First-principles data

Formula; System; Method; Remark; Result
the gas-phase ligand exchange MoI4 + SiCl4 → MoClI3 + SiCl3I; -; ωB97M-V//ωB97X-D3(BJ); not checked against measurements; H(TS) − H(separated reactants) at 298 K on the triplet (S = 1) surface 106.6 kJ mol⁻¹
gas-phase protolysis TiCpCl3 + CH3OH → Ti(CH3O)Cl3 + CpH; -; PW6B95-D3(BJ)//ωB97X-D3(BJ); "the same calculation in ωB97M-V missed its lab check on activation energies; part of the path wasn't followed, so the barrier may be higher"; enthalpic barrier at 298 K from infinitely separated reactants along the singlet reaction path 108.0 kJ mol⁻¹
the gas-phase abstraction TaF5 + GeH3 → TaF4 + GeH3F; -; PBE0-D3(BJ)//ωB97X-D3(BJ); "the same calculation in ωB97M-V missed its lab check on activation energies; the saddle lies below the separated products; strong spin-orbit coupling is left out"; activation enthalpy ΔH‡ at 298 K for the doublet pathway from isolated reactants 34.5 kJ mol⁻¹
Al(CH3)2Cl + HN(CH3)2 → Al(N(CH3)2)(CH3)Cl + CH4 (protonolysis, gas phase); -; PW6B95-D3(BJ)//ωB97X-D3(BJ); the same calculation in ωB97M-V missed its lab check on activation energies; enthalpic barrier at 298 K from infinitely separated reactants along the singlet reaction path 8.9 kJ mol⁻¹
gas-phase insertion MoCp2Cl2 + SiH2 → Mo(SiH2Cl)Cp2Cl; -; PW6B95-D3(BJ)//ωB97X-D3(BJ); "the same calculation in ωB97M-V missed its lab check on activation energies; spin-contaminated"; enthalpic barrier at 298 K from infinitely separated reactants along the singlet reaction path -51.4 kJ mol⁻¹
formation of Zn(CH3CH)(C2H5) and NH3 from Zn(C2H5)2 and NH2 via gas-phase abstraction; -; r²SCAN-D4//ωB97X-D3(BJ); the same calculation in ωB97M-V missed its lab check on activation energies; activation enthalpy ΔH‡ at 298 K for the doublet pathway from isolated reactants -3.4 kJ mol⁻¹
gas-phase reaction (MeCp)PtMe3 + CH3SH → Pt(CH3S)(CH3)3 + MeCpH; MeCpH: 1-methylcyclopentadiene; ωB97M-V//ωB97X-D3(BJ); "this method missed its lab check on activation energies; the saddle lies below the separated products; part of the path wasn't followed, so the barrier may be higher"; enthalpic barrier at 298 K from infinitely separated reactants along the singlet reaction path 52.1 kJ mol⁻¹
gas-phase ligand exchange Mo((CH3)3CN)2(N(CH3)2)2 + SiH2Cl2 → Mo((CH3)3CN)2(N(CH3)2)Cl + SiH2ClN(CH3)2; -; PBE0-D3(BJ)//ωB97X-D3(BJ); not checked against measurements; enthalpic barrier at 298 K from infinitely separated reactants along the singlet reaction path -3.7 kJ mol⁻¹